## SnHfSi2O7 (C2, no. 5)
r2SCAN results
remark: signs depend on the cell's orientation
ionic contribution to the Pockels coefficient r41: 11.4 pm/V
ionic contribution to the Pockels coefficient r61: -9.90 pm/V
ionic contribution to the Pockels coefficient r22: -4.86 pm/V
ionic contribution to the Pockels coefficient r43: -2.14 pm/V
ionic contribution to the Pockels coefficient r32: -1.99 pm/V
ionic contribution to the Pockels coefficient r12: -2.39 pm/V

## Zn2SiSe4 (I-42m)
r2SCAN results
remark: signs depend on the cell's orientation
ionic contribution to the Pockels coefficient r41: -0.77 pm/V
ionic contribution to the Pockels coefficient r63: -0.23 pm/V